Calculated properties

Q: What does RPBE on rescaled rev-vdW-DF2 geometries give for substitutional Ti on one Si site 2.5 Å below the Si-terminated (112) surface of tetragonal MoSi$_2$ (remark: the same calculation in rev-vdW-DF2 missed its lab check on pure metals)?
A: The E$_{sub}$ (Ti replacing Si, solid Ti and Si as references) is 0.27 eV and the ΔE$_{seg}$ (this site minus the equivalent site at 4.4 Å depth) is -0.35 eV.

Task: estimate the LAK on r²SCAN geometries result for a Zn atom (bonded to 4 O; 3.18 Å from the defect) at interstitial H (charge -1; as H on metal; nearest metals Zn at 1.6 Å, Zn at 1.8 Å, In at 2.7 Å, Zn at 3.2 Å and Zn at 3.6 Å) in amorphous InGaZnO$_4$ quenched at 270 K/ps (remark: such values missed their lab check; a learned potential made the glass; the structure isn't a minimum in HSE06; usually not the lowest form at this charge).
Answer: nuclear quadrupole coupling constant C_Q of ⁶⁷Zn 27.9 MHz

Q: What does PBEsol ΔSCF on r²SCAN+rVV10 geometries give for a surface Rh atom (bonded to 9 Rh, and to F of the adsorbate; 0.1 Å above the adsorbate-free surface's top heavy atom; one of 3 alike) beside intact adsorbed TiF4 on bare Rh(111) (coverage 1.01 per nm²) (remark: its lab check passed, but had no case like this)?
A: The rhodium 3d5/2 electron binding energy below the Fermi level after calibration against a single experimental peak is 306.96 eV and the rhodium 3d5/2 core-electron binding energy shift (ΔCEBE) from the same level in the substrate is -0.26 eV.

Q: What does rev-vdW-DF2 give for the reaction Mo(acac)3(g) + 9 HCOOH(g) → Mo(s) + 24 CO(g) + 39/2 H2(g) (acac: acetylacetonate) (remark: this method missed its lab check, putting depositions too far uphill)?
A: The electronic contribution to the reaction energy is 32.78 eV, the Δ$_r$G at 200 °C, p$_i$ = 1 bar for every gas is 5.15 eV, the Δ$_r$G at 300 °C, p$_i$ = 1 bar for every gas is 0.48 eV and the Δ$_r$G at 400 °C, p$_i$ = 1 bar for every gas is -4.20 eV.

Q: What does HSE06+D3(BJ)//r²SCAN+rVV10 give for Mg6 cluster on H-terminated Si(111) (one H per top Si atom) (before reaction with the surface) (remark: the same calculation in r2SCAN+rVV10 missed its lab check; a larger cell may hold a lower, longer shape)?
A: The energy of the heaped or upright form less the flat-lying form is 0.12 eV.

Task: estimate the r²SCAN + Landauer transport result for the fcc Cu(111)/CsCl-type RuAl(110) interface (listed bottom to top, 18:8 surface-cell match, strain ≤ 1.3%, close-packed rows parallel) (remark: this method missed its lab check on sharp joins of pure metals; an idealized interface; it has moments that may be an artifact).
Answer: spin-up specific resistance 2.17 fΩ m² and specific resistance of the spin-down channel 2.05 fΩ m²

Task: estimate the transition-state theory with Eckart tunneling on PW6B95-D3(BJ)//ωB97X-D3(BJ) result for the gas-phase proton-transfer reaction SiH$_2$Cl$_2$ + HN(CH$_3$)$_2$ → SiHCl$_2$N(CH$_3$)$_2$ + H$_2$ (remark: the same calculation in ωB97M-V missed its lab check on rates).
Answer: log10 of the high-pressure-limit rate constant (cm³ molecule⁻¹ s⁻¹) at 100 °C -30.3, log10 of the high-pressure-limit rate constant (cm³ molecule⁻¹ s⁻¹) at 200 °C -27.2, log10 of the high-pressure-limit rate constant (cm³ molecule⁻¹ s⁻¹) at 300 °C -25.0 and log10 of the high-pressure-limit rate constant (cm³ molecule⁻¹ s⁻¹) at 400 °C -23.4

Q: What does r²SCAN+rVV10 give for a full inhibitor layer of (dimethylamino)trimethylsilane (bound by SiMe3(NMe2) → SiC3H9* + C2H6N*, opening a bond of the surface) on amorphous Si$_3$N$_4$ slab terminated by F (4.3 per nm²) and NH (4.3 per nm²) (0.9 molecules per nm² in a 1.16 nm² surface cell) (remark: another form might fill its gaps; one patch of a glass that a learned potential made; the slab has a lower form; this layer may not form)?
A: The mean surface-adsorbate Si-N bond length is 1.75 Å, the average total Bader charge of the largest chemisorbed fragment of a molecule is 0.82 e and the dipole moment change per cell with respect to the uninhibited surface (positive end outward = positive) is 0.25 e Å.

Q: What does r²SCAN on r²SCAN+rVV10 geometries give for the reaction Si-C + HCl → Si-Cl + H-C of one molecule with one Si-C bond in amorphous organosilicate dielectric (SiCOH) with a CH$_2$ bridge fraction of 0.25 (model composition Si$_{32}$C$_{16}$O$_{48}$H$_{32}$) (typical-bond average, N = 3) (remark: barely checked against measurements; the glass is a bond-switching model; probably about 0.2 eV too low, to judge by coupled cluster on molecules)?
A: The TS energy (relative to the isolated molecule and bare glass) is 1.91 eV and the reaction barrier measured from the molecule's most stable state beside the bond is 1.96 eV.

Task: estimate the HSE06 result for C substituting for O (C$_{\mathrm{O}}$) in m-zirconium oxide (charge -1, spin 1/2, on the O site with 4 Zr at a mean 2.21 Å, about C1 symmetry, nucleus: Zr with 6 O at 2.10 to 2.25 Å and 1 C at 2.24 Å, 2.24 Å from the atom with the most spin) (remark: this charge is never the stable one).
Answer: f component of the site's PAW-sphere spin magnetisation 0.001 electrons

Task: estimate the ωB97M-V//r²SCAN+rVV10 result for imidazole adsorbed on amorphous SiO2 with 2.1 OSiMe3 and 2.1 OH per nm² (coverage 0.69 per nm², intact) (remark: not checked against measurements; distant slab atoms move, so it may depend on the cell's size; one small patch, and a learned potential made the glass; the surface is metastable, as it has a lower form).
Answer: adsorption energy E$_{ads}$ (negative = exothermic) -0.87 eV

Task: estimate the RPBE//r²SCAN+rVV10 result for the reaction CH3* + H* → CH4(g) (recombinative desorption) at the two atoms of one dimer (Si-CH3 and Ge-H) on otherwise H-covered Si(001)-2×1 (2.36 nm² cell) (remark: r2SCAN+rVV10 missed its lab check on barriers; a higher saddle may lie on the way; other bonds change too; the surface rearranged as it relaxed).
Answer: forward activation energy 2.39 eV and E$_b$,rev referenced to the adsorbed products 1.29 eV

Q: What does HSE06 give for a defect pair of Al substituting for Hf and an O vacancy (Al$_{\mathrm{Hf}}$–V$_{\mathrm{O}}$) in monoclinic ordered Hf$_{0.5}$Zr$_{0.5}$O$_2$ (Pc, monoclinic) (polar orthorhombic phase, Hf and Zr in alternate (001) planes, charge 0, spin 1/2, on the O site with 2 Hf and 2 Zr at a mean 2.19 Å, about C1 symmetry, nucleus: Zr with 6 O at 2.03 to 2.26 Å, 3.52 Å from the atom with the most spin) (remark: hardly checked against measurements for such a metal; much of the isotropic part may be the PAW potential's error; the isotropic part is numerically unsure by about 3 MHz; the orbital term is left out, and may be large; the isotropic part lacks core polarization)?
A: The ⁹¹Zr isotropic hyperfine coupling constant is -60.1 MHz.

Q: What does ωB97M-V//ωB97X-D3(BJ) give for the gas-phase dissociative ionization e⁻ + IrFCl2 → IrFCl⁺ + Cl + 2 e⁻ (remark: not checked against measurements)?
A: The thermochemical reaction threshold ΔE(0 K) is 12.70 eV.

Q: What does PBEsol ΔSCF on r²SCAN geometries give for a defect pair of C substituting for S and F substituting for S (C$_{\mathrm{S}}$–F$_{\mathrm{S}}$) in 2H-molybdenum(IV) sulfide (P6$_3$/mmc, hexagonal) (2H polytype, at the measured lattice, charge -1, atom: C with 3 Mo at 1.94 to 1.99 Å and 1 F at 2.51 Å, part of the defect) (remark: such values missed their lab check)?
A: The C 1s BE shift referenced to the carbon-on-sulfur defect with charge -2 is 0.73 eV.

Q: What does PBEsol at r²SCAN's lattice give for a defect pair of Al substituting for Ga and a native Ga interstitial (Al$_{\mathrm{Ga}}$–Ga$_{\mathrm{i}}$) in β-gallia (C2/m, monoclinic) (defect charge +1, Ga site with coordination number 4, local symmetry Cs) (remark: the structure may be metastable in r2SCAN)?
A: The average distance between the defect Al atom and 3 neighboring O atoms is 1.750 Å.

Task: estimate the rev-vdW-DF2//PBE0-D3(BJ) result for the gas-phase reaction Al(iPr-amd)(C2H5)2 → Al(iPr-amd) + CH3CH2CH2CH3 (iPr-amd: N,N'-diisopropylacetamidinate) (remark: not checked against measurements).
Answer: heat of reaction, ΔH, at 298 K 142.0 kJ/mol

Task: estimate the RPBE result for an O interstitial at the Σ5 (310)/[001] symmetric tilt GB in CoSi$_2$ (fluorite structure) (1 solute atom per 0.89 nm²) (remark: not checked against measurements).
Answer: ΔE$_{seg}$ for the preferred segregation site, vs an interstitial site in bulk CoSi$_2$ (<0 = bound) -1.46 eV

Q: What does rev-vdW-DF2//r²SCAN+rVV10 give for the etch step *AlCl + HCl(g) → *AlCl-Cl + H (on 1 Cl) (HCl splitting its H-Cl bond) on chlorinated α-Al2O3(0001), with 5.1 terminal Cl and 5.1 bridging OH per nm² (1.37 nm² cell) (remark: not checked against measurements; other bonds change too; the product isn't quite the equation's)?
A: The reaction energy ΔE$_r$ (product relative to isolated reactants) is -0.19 eV.

Task: estimate the CCSD(T)//ωB97X-D3(BJ) result for the reaction SeOBr$_2$(g) + e⁻ → SeOBr(g) + Br⁻(g) (remark: not checked against measurements).
Answer: thermochemical reaction threshold ΔE(0 K) -1.60 eV

Task: estimate the r2SCAN result for interstitial O in amorphous In-Ga oxide (In:Ga = 3:1) (at a site where it rests at charge 0 as a peroxide ion, with O bonded to Ga at 2.04 Å, In at 2.14 Å, and O bonded to In at 2.16 Å, In at 2.32 Å, In at 2.40 Å) (remark: a learned potential made the glass; not checked against measurements, and a related check on crystals missed; the RPA puts such levels lower in energy; one site in one model).
Answer: charge-state transition level (0/2−) under the CBM 0.38 eV

Task: estimate the ωB97M-V/C-PCM//B3LYP-D4 result for the aqueous cleavage of the Si-H bond of Si-H on the dimer of a nine-atom cage cut from Si(100) and capped with H (a cluster model of silicon) by water (in neat water with 3 additional explicit waters, associative route) (remark: this method missed its lab check).
Answer: overall free-energy barrier ΔG‡ (25 °C, largest climb from the reactants or any earlier minimum) 149.7 kJ/mol and log10 of the pseudo-first-order Eyring rate constant per bond in s⁻¹ at 25 °C in pure water -13.4

Task: estimate the PBEsol on HSE06 geometries result for a Si dangling bond (backed by two Si and one O) (charge +1; 1.0 Å into the Si from the interface; nearest its centre are Si at 0.0 Å, O at 1.6 Å and Si at 2.3 Å) in a stack of SiO2 on Si(001) under 1.5% biaxial tension (remark: atoms' shifts narrowly missed their lab check; one small model of the interface).
Answer: defect-induced initial-state Si 2p core-level shift for one atom 3.5 Å from the defect center 0.46 eV, defect-induced initial-state Si 2p core-level shift for one atom 3.6 Å from the defect center 0.52 eV, defect-induced initial-state Si 2p core-level shift for one atom 3.8 Å from the defect center 0.35 eV, defect-induced chemical shift of the silicon 2p binding energy (initial state, one atom, lower-valued of 2 environments at 3.9 Å from the defect centre) 0.33 eV, average initial-state Si 2p BE shift due to the defect for the 2 atoms in the higher-valued of 2 groups 3.9 Å from its center 0.42 eV and mean initial-state O 1s core-electron binding energy shift (ΔCEBE) induced by the defect on 2 atoms lying 3.9 Å from its centre, the lower in value of 2 classes at that radius 0.34 eV

Task: estimate the r²SCAN+rVV10//rev-vdW-DF2 result for the surface step IrHF$_5$* + H* → IrF$_5$* + H$_2$* on the Al/Ir-terminated (110) face of IrAl (remark: this method puts whole depositions too far uphill).
Answer: surface reaction energy ΔE, each adsorbate in its own cell 0.44 eV

Q: What does r²SCAN + harmonic transition-state theory give for a single O vacancy in the near-interface region of an amorphous Al$_2$O$_3$/(-201)-oriented β-Ga$_2$O$_3$ structure (3.1 Å into the amorphous Al2O3 from interface 1, total charge +1, reaction: H in the O vacancy → the vacancy + H on a nearby anion) (remark: one path at one site in one model; the reactants have a lower arrangement; only H's modes are counted, with one too many at the saddle; no tunnelling; not checked against measurements)?
A: The forward H/D kinetic isotope effect at 125 °C is 0.6 and the forward H/D kinetic isotope effect at 400 °C is 0.8.

Q: What does PBE0-D3(BJ) give for the gas-phase reaction [GaCl2(OtBu)]2 → 2 GaCl2(OtBu) (remark: not checked against measurements)?
A: The enthalpy change of dissociation at 298 K is 240.1 kJ/mol and the reaction entropy at 298 K and 1 bar is 220 J/(mol K).

Task: estimate the r²SCAN+rVV10 result for a vacuum-separated HfO$_2$ (101) slab containing 3 cation planes and constructed from the tetragonal structure (space group P42/nmc) (reference cell for hkl: 3.6 × 3.6 × 5.2 Å, adsorbate loading per face: 4 H$_2$O per 45 Å²) (remark: not checked against measurements; it may have no barrier to the lower form; only metastable).
Answer: ΔE vs. bulk m-phase (P21/c) and free H$_2$O at 0 K -8.6 meV per cation and ΔE above the lowest-energy configuration found for the same film 6 meV per cation

Q: What does HSE06 (partly with r²SCAN force constants) + T-matrix and Boltzmann transport give for Se on P's site in zinc-blende InP (F-43m) (charge +1, no free-carrier scattering) (remark: the same calculation in r2SCAN missed its lab check on dopants that give free carriers; the defect's scattering is probably a little low)?
A: The defect density required to reduce the lattice thermal conductivity by 10% at 300 K is 6.7e+18 per cm³ and the defect density required to reduce the lattice thermal conductivity by 50% at 300 K is 1.2e+20 per cm³.

Q: What does RPBE ΔSCF on r²SCAN+rVV10 geometries give for a surface Ni atom (bonded to H and 4 Si, and to Si of the adsorbate; 0.1 Å above the adsorbate-free surface's top heavy atom) beside reacted SiH2 (split into SiH (on Ni and Si) and H (on Ni)) on clean (010) face of orthorhombic NiSi (Pnma, shortest axis b) (at a coverage of 0.89/nm²) (remark: its lab check passed, but had no case like this; the thin slab distorts; the surface is metastable, as it has a lower form; other products may be lower)?
A: The nickel 2p3/2 core-electron binding energy shift (ΔCEBE) from the same level in the substrate is -0.23 eV.

Q: What does optB88-vdW//rev-vdW-DF2 give for the decomposition of surface-bound CHCCHCHCHCHO to surface-bound CHCCHCCHCHO and hydrogen adatom on Ru(0001) (remark: not checked against measurements)?
A: The surface reaction energy ΔE, each adsorbate in its own cell is -0.24 eV.

Q: What does LAK on r²SCAN geometries give for a Zn atom (neighbours O at 1.96, 1.97, 1.98 and 2.01 Å; nearest metal Zn at 2.75 Å; 4.77 Å from the defect) at an O vacancy (charge +1; the missing O was bonded to 2 Ga and 2 Zn; nearest metals Ga at 1.8 Å, Ga at 1.8 Å, Zn at 2.3 Å, Zn at 2.4 Å and Zn at 3.5 Å) in gallium zinc oxide (amorphous, 1 Ga per 1 Zn) (remark: not checked against measurements; a learned potential made the glass; the isotropic part lacks core polarization; this form is never the stable one in HSE06)?
A: The contact hyperfine coupling to the Zn-67 nucleus is 11.0 MHz, the smallest-magnitude principal value of the ⁶⁷Zn hyperfine tensor is 10.3 MHz, the intermediate-magnitude principal component of the zinc-67 hyperfine interaction is 10.5 MHz and the principal value of A(⁶⁷Zn) with the largest magnitude is 12.2 MHz.

Task: estimate the r2SCAN result for Hg at the fcc Al Σ5 (210)[001] symmetric tilt GB (solute on the Al site 2.9 Å away from the interface plane, boundary area of 0.89 nm² per solute atom) (remark: this method missed its lab check).
Answer: ΔE$_{seg}$ (bulk Al substitutional reference, negative = exothermic segregation) -0.06 eV